Calculated properties

formula & symmetry & functional & remark & onset of direct absorption at 1 per μm [eV] & calculated onset above band gap [eV] & onset of direct absorption at 10 per μm [eV] & direct absorption at 589 nm [per μm] & efficiency of an ideal solar cell 0.5 μm thick by direct absorption [%] \\
\hline
Ag$_{2}$Co$_{2}$GeO$_{6}$ & C2/m & r2SCAN+U shifted to the HSE06 gap & - & 3.74 & 0.75 & 4.08 & 0.00 & 0.4 \\
TbYNBr$_{3}$ & C2/m & r2SCAN+rVV10 shifted to the HSE06 gap & 4f levels left out & 3.29 & 0.52 & 4.92 & 0.00 & 1.6 \\
CaGa2Se4 & Cccm & r2SCAN+rVV10 shifted to the HSE06 gap & - & 3.55 & 0.87 & 3.81 & 0.00 & 0.9 \\
KTlSiSeS2 & C2/m & r2SCAN+rVV10 shifted to the HSE06 gap & - & 3.06 & 0.38 & 3.46 & 0.00 & 3.5 \\
RbK2NpO5 & Immm & r2SCAN shifted to the HSE06 gap with spin–orbit coupling & - & 2.91 & 0.14 & 4.17 & 0.00 & 5.0 \\
LiBaGaO3 & Cmcm & r2SCAN shifted to the HSE06 gap & - & 5.52 & 0.63 & 5.96 & 0.00 & 0.0 \\
ZnAlON & Pca2$_{1}$ & r2SCAN shifted to the HSE06 gap & - & 3.73 & 0.06 & 4.66 & 0.00 & 0.5 \\
LuFeH5 & Cmcm & r2SCAN shifted to the HSE06 gap & - & 3.23 & 0.00 & 3.24 & 0.00 & 2.7 \\
C$_{15}$H$_{17}$ClO & P2$_{1}$ & r2SCAN+rVV10 shifted to the HSE06 gap & - & 3.77 & 0.00 & 3.81 & 0.00 & 0.3 \\
C$_{2}$H$_{5}$IN$_{6}$PbS & P2$_{1}$/c & r2SCAN+rVV10 shifted to the HSE06 gap & - & 3.90 & 0.02 & 4.10 & 0.00 & 0.1 \\
GdBi$_{3}$V$_{4}$O$_{16}$ (gadolinium bismuth vanadium oxide) & C222 & r2SCAN shifted to the HSE06 gap & - & 3.98 & 0.01 & 4.00 & 0.00 & 0.0 \\
C$_{5}$H$_{11}$N$_{3}$S & P2$_{1}$/c & r2SCAN+rVV10 shifted to the HSE06 gap & - & 4.14 & 0.14 & 4.45 & 0.00 & 0.0 \\
La$_{9}$AlGe$_{3}$S$_{21}$ & R3 & r2SCAN shifted to the HSE06 gap & - & 3.22 & 0.35 & 3.69 & 0.00 & 2.6 \\
SrSn(PO$_{4}$)$_{2}$ & C2/c & r2SCAN shifted to the HSE06 gap & - & 6.59 & 0.76 & 7.13 & 0.00 & 0.0 \\
RbLu(SeO$_{3}$)$_{2}$ & P6$_{3}$mc & r2SCAN shifted to the HSE06 gap & - & 6.35 & 0.09 & 6.51 & 0.00 & 0.0 \\
Cs$_{2}$Sn(PO$_{4}$)$_{2}$ & P$\bar{3}$ & r2SCAN shifted to the HSE06 gap & - & 6.34 & 0.59 & 6.63 & 0.00 & 0.0 \\
C$_{22}$H$_{36}$N$_{4}$O$_{12}$ & P$\bar{1}$ & r2SCAN+rVV10 shifted to the HSE06 gap & - & 4.60 & 0.36 & 5.23 & 0.00 & 0.0 \\
C$_{6}$H$_{4}$F$_{2}$O & P2$_{1}$2$_{1}$2$_{1}$ & r2SCAN+rVV10 shifted to the HSE06 gap & - & 5.43 & 0.08 & 5.45 & 0.00 & 0.0 \\
CeIn$_{2}$WO$_{8}$ (cerium indium tungsten oxide) & Cmmm & r2SCAN shifted to the HSE06 gap & - & 4.12 & 0.44 & 4.93 & 0.00 & 0.0 \\
Sr$_{4}$N$_{2}$HBr & R$\bar{3}$m & r2SCAN shifted to the HSE06 gap & - & 2.94 & 0.05 & 3.30 & 0.00 & 5.3 \\
MnSn(BO3)2 & R-3 & r2SCAN+U shifted to the HSE06 gap & - & 4.68 & 0.54 & 5.59 & 0.00 & 0.0 \\
Li$_{4}$MnSiO$_{6}$ & C2 & r2SCAN+U shifted to the HSE06 gap & - & 4.42 & 0.05 & 4.50 & 0.00 & 0.0 \\
MnGa$_{2}$Cl$_{8}$ (manganese gallium chloride) & Pc & r2SCAN+U+rVV10 shifted to the HSE06 gap & - & 5.59 & 0.42 & 6.06 & 0.00 & 0.0 \\
C6H18ClN3O7S & P31c & r2SCAN+rVV10 shifted to the HSE06 gap & - & 6.90 & 0.18 & 8.37 & 0.00 & 0.0 \\
Co$_{2}$P$_{2}$O$_{7}$·2H$_{2}$O & P2$_{1}$/c & r2SCAN+U shifted to the HSE06 gap & - & 4.97 & 0.09 & 7.08 & 0.00 & 0.0 \\
Na$_{2}$GeOS$_{2}$ & Cmc2$_{1}$ & r2SCAN shifted to the HSE06 gap & - & 4.17 & 0.48 & 4.65 & 0.00 & 0.0 \\
C12H12AgN3O3S & P-1 & r2SCAN+rVV10 shifted to the HSE06 gap & - & 4.18 & 0.03 & 5.21 & 0.00 & 0.0 \\
CN$_{3}$SO$_{2}$F$_{3}$ & P2$_{1}$/c & r2SCAN+rVV10 shifted to the HSE06 gap & - & 6.30 & 0.08 & 6.33 & 0.00 & 0.0 \\
layered lithium cobalt dioxide & - & r2SCAN+U shifted to the HSE06 gap & - & 4.31 & 0.08 & 4.42 & 0.00 & 0.0 \\
RaPdF$_{4}$ (radium palladium fluoride) & Cmc2$_{1}$ & r2SCAN shifted to the HSE06 gap & - & 3.75 & 0.02 & 4.04 & 0.00 & 0.4 \\
Rb$_{4}$PuF$_{10}$ (rubidium plutonium fluoride) & P4/m & r2SCAN shifted to the HSE06 gap & - & 5.08 & 1.32 & 5.15 & 0.00 & 0.1 \\
C14H11CrNO2 & P-1 & r2SCAN+rVV10 shifted to the HSE06 gap & - & 2.80 & 0.03 & 2.81 & 0.00 & 7.0 \\